Crystal & Space group & System & Method & Remark & Result \\
\hline
C-type yttrium oxide & - & $\mathrm{Fe_{Y}}$ defect, 6-fold O-coordinated Y site, mean distance 2.28 Å, total magnetic moment 5 μB for q = 0 and 4 μB for q = -1 & HISS & such values missed their lab check & relaxation energy (charge 0, from the geometry of charge -1) 1.36 eV; Huang Rhys factor (charge 0, from the geometry of charge -1) 24; effective phonon energy (charge 0, along the 0/-1 configuration coordinate) 53 meV; relaxation energy (charge -1, from the geometry of charge 0) 1.35 eV; Huang Rhys factor (charge -1, from the geometry of charge 0) 26; effective phonon energy (charge -1, along the 0/-1 configuration coordinate) 47 meV \\
corundum (alumina) & - & $\mathrm{C_{Al}}$–$\mathrm{V_{O}}$ center, net magnetization 2 μB (q = -1), 1 μB (q = -2) & DD-r2SCAN & the same atoms are lower as another defect; it has rearranged away from the named sites; such values missed their lab check & relaxation energy (charge -1, from the geometry of charge -2) 1.90 eV; Huang Rhys factor (charge -1, from the geometry of charge -2) 24; effective phonon energy (charge -1, along the -1/-2 configuration coordinate) 74 meV; relaxation energy (charge -2, from the geometry of charge -1) 1.92 eV; Huang Rhys factor (charge -2, from the geometry of charge -1) 25; effective phonon energy (charge -2, along the -1/-2 configuration coordinate) 72 meV \\
Si (silicon) & - & $\mathrm{Si_{i}}$ defect, net magnetization 0 μB (q = +2), 1 μB (q = +1) & HISS & one charge is never the lowest (negative U); from an extrapolated curve; such values missed their lab check & relaxation energy (charge +1, from the geometry of charge +2) 0.30 eV; Huang Rhys factor (charge +1, from the geometry of charge +2) 14 \\
orthorhombic HfO$_{2}$ (hafnium oxide) & Pca2$_{1}$, no. 29 & $\mathrm{In_{Hf}}$ defect, net magnetization 1 μB (q = -2), 0 μB (q = -3) & r²SCAN & one charge is never the lowest (negative U); the same atoms are lower as another defect; such values missed their lab check & relaxation energy (charge -2, from the geometry of charge -3) 1.44 eV \\
3C-silicon carbide & F$\bar{4}$3m, no. 216 & $\mathrm{Mn_{Si}}$ defect, net magnetization 3 μB (q = 0), 4 μB (q = -1) & r²SCAN & such values missed their lab check & relaxation energy (charge 0, from the geometry of charge -1) 0.31 eV; Huang Rhys factor (charge 0, from the geometry of charge -1) 4.6; effective phonon energy (charge 0, along the 0/-1 configuration coordinate) 59 meV; relaxation energy (charge -1, from the geometry of charge 0) 0.33 eV; Huang Rhys factor (charge -1, from the geometry of charge 0) 4.7; effective phonon energy (charge -1, along the 0/-1 configuration coordinate) 62 meV \\
monoclinic zirconia & P2$_{1}$/c, no. 14 & $\mathrm{Pd_{Zr}}$ defect, net magnetization 1 μB (q = +1), 0 μB (q = 0) & DD-r2SCAN & the same atoms are lower as another defect; such values missed their lab check & relaxation energy (charge +1, from the geometry of charge 0) 1.06 eV; Huang Rhys factor (charge +1, from the geometry of charge 0) 29; effective phonon energy (charge +1, along the +1/0 configuration coordinate) 31 meV; relaxation energy (charge 0, from the geometry of charge +1) 1.07 eV; Huang Rhys factor (charge 0, from the geometry of charge +1) 27; effective phonon energy (charge 0, along the +1/0 configuration coordinate) 33 meV \\
GaN (gallium nitride) & - & $\mathrm{Fe_{Ga}}$–$\mathrm{V_{N}}$ center, net magnetization 4 μB (q = +2), 5 μB (q = +1) & DD-r2SCAN & such values missed their lab check & relaxation energy (charge +2, from the geometry of charge +1) 0.92 eV; Huang Rhys factor (charge +2, from the geometry of charge +1) 55; effective phonon energy (charge +2, along the +2/+1 configuration coordinate) 14 meV; relaxation energy (charge +1, from the geometry of charge +2) 0.99 eV; Huang Rhys factor (charge +1, from the geometry of charge +2) 42; effective phonon energy (charge +1, along the +2/+1 configuration coordinate) 21 meV \\
bixbyite In2O3 & Ia-3 & Te on O's site, net spin 0 μB at charge +4 and 1 μB at charge +3 & r²SCAN & it has rearranged away from the named sites; one charge is never the lowest (negative U); from an extrapolated curve; such values missed their lab check & relaxation energy (charge +3, from the geometry of charge +4) 0.92 eV; Huang Rhys factor (charge +3, from the geometry of charge +4) 38 \\